DFT results

When Cr$_{2}$W$_{2}$CN$_{3}$ in P$\bar{6}$m2 is calculated with PBEsol+DMFT, the largest long-lived d-shell local moment in the paramagnetic state is 0.308 Bohr magnetons and the max. d-shell μ$_{inst}$ is 1.927 Bohr magnetons.

When Mn substituting for Fe in SrRuFeO6 in P312 (1 in 6) is calculated with PBEsol+DMFT, the largest long-lived d-shell local moment in the paramagnetic state is 2.882 Bohr magnetons and the max. d-shell μ$_{inst}$ is 3.130 Bohr magnetons.

When HgMnCu$_{4}$Ge$_{2}$Te$_{8}$ in Amm2 is calculated with PBEsol+DMFT, the largest long-lived d-shell local moment in the paramagnetic state is 4.307 Bohr magnetons and the max. d-shell μ$_{inst}$ is 4.358 Bohr magnetons.

We ran PBEsol+DMFT on Zn$_{2}$NiRh$_{4}$Hf in P4/mmm and found that its largest long-lived d-shell local moment in the paramagnetic state is 0.621 Bohr magnetons and its max. d-shell μ$_{inst}$ is 1.155 Bohr magnetons.

We ran PBEsol+DMFT on a neutral magnesium-on-titanium antisite defect in Cu$_{4}$TiMg in P4/mmm (24-atom supercell) and found that its largest long-lived d-shell local moment in the paramagnetic state is 0.390 Bohr magnetons and its max. d-shell μ$_{inst}$ is 1.700 Bohr magnetons.

We ran PBEsol+DMFT on Pd$_{2}$Ta in I4/mmm and found that its largest long-lived d-shell local moment in the paramagnetic state is 0.015 Bohr magnetons, its max. d-shell μ$_{inst}$ is 0.814 Bohr magnetons and its mass enhancement m*/m is 1.012.

When a film, in (100) orientation, of FeCuSb (ca. 8 Å thick) is calculated with PBEsol+DMFT, the largest long-lived d-shell local moment in the paramagnetic state is 2.200 Bohr magnetons and the max. d-shell μ$_{inst}$ is 2.499 Bohr magnetons.

We ran PBEsol+DMFT on TlVF$_{2}$ in R$\bar{3}$m and found that its largest long-lived d-shell local moment in the paramagnetic state is 2.983 Bohr magnetons and its max. d-shell μ$_{inst}$ is 3.013 Bohr magnetons.

We ran PBEsol+DMFT on a neutral Sr vacancy in SrAgCrSe3 in P21/m (24-atom cell) and found that its largest long-lived d-shell local moment in the paramagnetic state is 3.327 Bohr magnetons and its max. d-shell μ$_{inst}$ is 3.531 Bohr magnetons.

When ordered HfIrCoIn$_{0.5}$Ga$_{0.5}$ in P$\bar{4}$m2 is calculated with PBEsol+DMFT, the largest long-lived d-shell local moment in the paramagnetic state is 0.788 Bohr magnetons and the max. d-shell μ$_{inst}$ is 1.548 Bohr magnetons.

We ran PBEsol+DMFT on a tantalum atom occupying a molybdenum lattice site in MoScMgO$_{4}$ in Imma (25% Ta doping) and found that its largest long-lived d-shell local moment in the paramagnetic state is 1.518 Bohr magnetons and its max. d-shell μ$_{inst}$ is 2.019 Bohr magnetons.

We ran PBEsol+DMFT on a neutral sulfur monovacancy (site 1 of 3) in SnVS$_{3}$Te in P3m1 (24-atom supercell) (remark: doubtful: the cell, or its vacuum, may be too small for this result) and found that its largest long-lived d-shell local moment in the paramagnetic state is 1.673 Bohr magnetons and its max. d-shell μ$_{inst}$ is 2.262 Bohr magnetons.

When the (101) surface of MnCaSb$_{2}$ in P4/nmm (d$_{slab}$ = 11.9 Å) is calculated with PBEsol+DMFT (remark: not the ground state), the largest long-lived d-shell local moment in the paramagnetic state is 3.422 Bohr magnetons and the max. d-shell μ$_{inst}$ is 3.576 Bohr magnetons.

When PtMn$_{3}$N in P$\bar{4}$m2 is calculated with PBEsol+DMFT, the largest long-lived d-shell local moment in the paramagnetic state is 3.081 Bohr magnetons and the max. d-shell μ$_{inst}$ is 3.361 Bohr magnetons.

When a neutral hydrogen monovacancy in gamma-VH$_{2}$ (24-atom supercell) is calculated with PBEsol+DMFT, the largest long-lived d-shell local moment in the paramagnetic state is 0.345 Bohr magnetons and the max. d-shell μ$_{inst}$ is 1.938 Bohr magnetons.

We ran PBEsol+DMFT on ZnNi$_{2}$Co in P4/mmm and found that its largest long-lived d-shell local moment in the paramagnetic state is 1.189 Bohr magnetons, its max. d-shell μ$_{inst}$ is 1.715 Bohr magnetons and its mass enhancement m*/m is 2.674.

When a neutral titanium monovacancy in full-Heusler AlMn$_{2}$Ti (32-atom supercell) is calculated with PBEsol+DMFT, the largest long-lived d-shell local moment in the paramagnetic state is 2.437 Bohr magnetons and the max. d-shell μ$_{inst}$ is 2.929 Bohr magnetons.

We ran PBEsol+DMFT on the (110) surface of RhCr in P4/mmm (d$_{slab}$ = 5.5 Å) (remark: doubtful: the result may owe much to the strain of another method's geometry) and found that its largest long-lived d-shell local moment in the paramagnetic state is 4.148 Bohr magnetons and its max. d-shell μ$_{inst}$ is 4.271 Bohr magnetons.

When Mn$_{2}$Pt$_{3}$Ni$_{3}$La$_{4}$Si$_{8}$ in C2 is calculated with PBEsol+DMFT, the largest long-lived d-shell local moment in the paramagnetic state is 2.869 Bohr magnetons and the max. d-shell μ$_{inst}$ is 3.204 Bohr magnetons.

We ran PBEsol+DMFT on NiBa$_{4}$SbO$_{8}$ in Cmmm and found that its largest long-lived d-shell local moment in the paramagnetic state is 1.049 Bohr magnetons and its max. d-shell μ$_{inst}$ is 1.389 Bohr magnetons.

We ran PBEsol+DMFT on Cu$_{2}$CaO$_{3}$ in Pmmn and found that its largest long-lived d-shell local moment in the paramagnetic state is 0.819 Bohr magnetons and its max. d-shell μ$_{inst}$ is 0.929 Bohr magnetons.

We ran PBEsol+DMFT on a titanium atom occupying a vanadium lattice site (15-fold site) in D88 V$_{5}$Si$_{3}$ (sublattice concentration 1/20) and found that its largest long-lived d-shell local moment in the paramagnetic state is 0.395 Bohr magnetons and its max. d-shell μ$_{inst}$ is 1.948 Bohr magnetons.

We ran PBEsol+DMFT on a tantalum atom occupying a zirconium lattice site in PdZrSi in Pnma (sublattice concentration 1/8) and found that its largest long-lived d-shell local moment in the paramagnetic state is 0.020 Bohr magnetons and its max. d-shell μ$_{inst}$ is 0.798 Bohr magnetons.

When the (100) surface of GaCoFe in I4mm (d$_{slab}$ = 5.7 Å) is calculated with PBEsol+DMFT, the largest long-lived d-shell local moment in the paramagnetic state is 2.379 Bohr magnetons and the max. d-shell μ$_{inst}$ is 2.624 Bohr magnetons.